First-principles data

DFT-r2SCAN run on Ge2O4S2Ti (space group P1, triclinic) (remark: doubtful) finished: mean electron mass = 5.11 electron masses
MS2 run on Ge2O6Ti (space group C2, monoclinic) finished: mean electron mass = 1.23 electron masses
DFT-PBE run on C2HfSi (space group P63mc, hexagonal) finished: mean electron mass = 0.52 electron masses
DFT-PBE run on AlInO4Zn (space group R3m, rhombohedral), (0001)-plane biaxial strain: -1% finished: mean electron mass = 0.25 electron masses